At the r2SCAN meta-GGA level, Nb$_2$MnCo$_9$ [P4/mmm] shows a Bader volume averaged over Nb sites of 12.2 Å3, a Bader volume averaged over Mn sites of 10.6 Å3 and a Bader volume averaged over Co sites of 12.0 Å3.
According to r2SCAN meta-GGA, Mg$_3$IrPd$_2$ [P4/mmm] has a Fermi-level density of states g(E$_F$) in the presence of SOC of 0.30 per eV per atom.